Computed values

When LiSi6C6 in P3m1, trigonal is calculated with r2SCAN meta-GGA, the average volume per atom is 10.9 A^3/atom.